α-cristobalite SiO2(101) with a single-silanol density of 4.9 nm⁻², band of the antisymmetric Ru-C stretch of CH bonded to two C and Ru (mixed with the skeletal bend at CH bonded to two C and Ru; one mode per cell) at the reacting site before the step O-Ru(C5H5)* + H2O → O-Ru(OH)* + CpH (earlier: RuCp2 binds at O-H and loses Cp as CpH), cell area 1.6 nm² / PBEsol (remark: such values missed their lab check in r2SCAN+rVV10) / harmonic wavenumber 482 1/cm
hydroxyl-covered monoclinic HfO2(001) with a bridging OH density of 7.6 × 10¹⁴ cm⁻², surface Hf atom (bonded to 6 O, and to F of the adsorbate; 1.1 Å below the adsorbate-free surface's top heavy atom) beside reacted ClF3 (split into ClF2 (on Hf and O) and F (on Hf)), surface concentration Γ = 0.95 nm⁻² / r2SCAN on r2SCAN+rVV10 geometries (remark: other products may be lower) / ground-state Bader charge of Hf 2.68 e / atoms-in-molecules (AIM) charge on Hf with the core vacancy present and its charge counted 2.83 e